First-principles data

When neutral rhodium on the gold site (Rh_{Au}) (4-fold site) in Ca2RhAu3Ga4 (P-4m2, tetragonal) (pure-element reservoirs, 30-atom supercell) is calculated with BEEF-vdW (remark: doubtful: it includes the strain energy of another functional's geometry), the formation energy is -1.01 eV.

When lead incorporated on the indium sublattice (Pb_{In}) in Ti2In (I4/mmm, tetragonal) (1 out of 9) is calculated with SOGGA, the density of states within about 0.4 eV of the Fermi energy is 1.012 states/eV per atom.